Formula	Space group	System	Method	Result
CaNiGe	Pnma, #62	(100) facet, non-spin-polarized	r2SCAN	work function φ 3.12 eV
olivine-type Ca2SiS4	-	-	r2SCAN	density ρ 2.27 g/cc; energy relative to competing phases -40 meV/atom; cohesive energy (E_coh) 4.72 eV atom⁻¹